Compound & Symmetry & System & Functional & Remark & Result \\
\hline
Al3Si2C2N3 & R3m & (10-11) surface & r²SCAN & may be polar & surface energy σ 2.88 J/m2 \\
ScC$_{8}$ (scandium carbide) & P6/mmm & - & r²SCAN & - & E$_{f}$ 0.01 eV/atom \\
MgPdTe (magnesium palladium telluride) & F-43m & - & r2SCAN+rVV10 & - & K$_{0}$ 87 GPa \\
Zn2Ge3O8 & Cc & - & r²SCAN & - & shear elastic modulus 85 GPa; Young's modulus 222 GPa \\
Mg$_{2}$ZnBeTe$_{4}$ (magnesium zinc beryllium telluride) & I-4 & - & derived from a search for surface states (r2SCAN+rVV10) & - & fraction of the bulk semilocal band gap retained at the surface 96 % \\
KSrPO4 & Pnma & - & r²SCAN & - & ρ$_{calc}$ 3.75 g/cm3; energy relative to competing phases -40 meV atom⁻¹; E$_{coh}$ per atom 5.39 eV/atom \\
V-Fe-Co-Pd compound VFe$_{2}$Co$_{3}$Pd$_{6}$ & P4/mmm & - & r²SCAN & - & net magnetic moment μ 0.88 Bohr magnetons per atom \\
Hf$_{5}$Si$_{3}$N (11-22) surface & P6$_{3}$/mcm & - & r²SCAN & - & surface energy σ 2.02 J/m2 \\
Li$_{2}$Mg$_{2}$Hf$_{3}$N$_{6}$ (lithium magnesium hafnium nitride) & C2/m & - & r²SCAN & - & ρ$_{calc}$ 7.61 g/cm3; energy relative to competing phases 123 meV atom⁻¹; E$_{coh}$ per atom 5.62 eV/atom \\
LiCuSiS$_{3}$ & Cc & - & the study of doping limits (r2SCAN+rVV10, against HSE06's band edges) & - & upper limit of the Fermi level under n-type doping, measured down from the CBM 1.28 eV \\
NaCa$_{3}$AlAs$_{2}$Se$_{2}$ & C2/c & - & r2SCAN+rVV10 & - & ρ$_{calc}$ 3.63 g/cm3; energy relative to competing phases 22 meV atom⁻¹; E$_{coh}$ per atom 4.10 eV/atom \\
Na$_{2}$Zr$_{3}$O$_{2}$N$_{2}$ & P-3m1 & - & r2SCAN+rVV10 & - & E$_{f}$ -2.11 eV/atom \\
Lu2Y2C3 & I213 & - & r2SCAN+rVV10 & - & K$_{0}$ 88 GPa \\
TiTa6MoP8 & Cmm2 & (001) surface & RPBE & - & RPBE adsorption energy of H -0.63 eV \\
KMgAl$_{3}$TiSi$_{2}$O$_{12}$ & C2 & - & r²SCAN & - & E$_{f}$ -3.13 eV/atom \\
KNbTe$_{2}$ (potassium niobium telluride) & P-6m2 & (11-20) face & r2SCAN+rVV10 & - & surface energy σ 0.52 J/m2 \\
CuBF$_{4}$ & Pbca & - & r2SCAN+rVV10 & - & ρ$_{calc}$ 3.72 g/cm3; energy relative to competing phases 85 meV atom⁻¹; E$_{coh}$ per atom 4.74 eV/atom \\
Hf-Ni compound Hf$_{3}$Ni$_{7}$ & P-1 & - & r²SCAN & - & ρ$_{calc}$ 11.82 g/cm3; energy relative to competing phases 39 meV atom⁻¹; E$_{coh}$ per atom 5.63 eV/atom; electronic density of states at the Fermi level N(E$_{F}$) 0.60 per eV per atom \\
BeMo$_{2}$N$_{4}$ (beryllium molybdenum nitride) & P6$_{3}$/mmc & - & r²SCAN & - & ρ$_{calc}$ 5.97 g/cm3; energy relative to competing phases 344 meV atom⁻¹; E$_{coh}$ per atom 5.25 eV/atom; electronic density of states at the Fermi level N(E$_{F}$) 0.51 per eV per atom \\
Ti$_{8}$N$_{5}$ (titanium nitride) & P-4m2 & - & RPBE & −2.46 eV on another face & RPBE adsorption energy of Cl -2.18 eV \\
PtSi$_{2}$ (platinum silicide) & Cmce & (101) face & r²SCAN & - & surface energy σ 0.85 J/m2 \\
LiMgMnIn14As16 & Fmm2 & - & r2SCAN+rVV10 & - & ρ$_{calc}$ 5.38 g/cm3; energy relative to competing phases 40 meV atom⁻¹; E$_{coh}$ per atom 3.19 eV/atom; electronic density of states at the Fermi level N(E$_{F}$) 0.11 per eV per atom \\
NaAgSi$_{2}$O$_{3}$Se$_{2}$ & P2 & - & r²SCAN & - & mean atomic volume 20.8 Å³/atom \\
Ag$_{31}$Pb$_{2}$Cu$_{16}$O$_{4}$(PO$_{4}$)$_{15}$ & P1 & - & r²SCAN & - & E$_{f}$ -1.21 eV/atom \\
CsBaAu$_{2}$Sb$_{2}$ (cesium barium gold antimonide) & P-3m1 & - & r2SCAN+rVV10 & - & K$_{0}$ 40 GPa \\
KCu$_{15}$Ga$_{16}$Te$_{32}$ (potassium copper gallium telluride) & P1 & nonmagnetic calculation & HSEsol & - & ρ$_{calc}$ 5.92 g/cm3 \\
Cu$_{2}$HgSiS$_{4}$ & Pmn2$_{1}$ & - & r²SCAN & - & mean atomic volume 19.2 Å³/atom \\
Cu-Au-Bi compound CuAuBi$_{3}$ & P2$_{1}$/m & - & r2SCAN+rVV10 & - & E$_{f}$ 0.12 eV/atom \\
AgNbO$_{3}$ (silver niobium oxide) & R3c & - & r²SCAN & - & shear elastic modulus 35 GPa; Young's modulus 97 GPa \\
Ta$_{6}$C$_{5}$ (tantalum carbide) & C2/m & (10-1) face & r²SCAN & - & surface energy σ 2.03 J/m2 \\
KPd$_{4}$CdB$_{2}$ (potassium palladium cadmium boride) & I-42m & - & GGA-PBEsol & - & net magnetic moment μ 0.00 Bohr magnetons per atom \\
Mg$_{2}$ScAlO$_{5}$ (magnesium scandium aluminum oxide) & Cmcm & - & HSE & - & calculated smallest direct band-gap energy E$_{g}$,dir 5.92 eV \\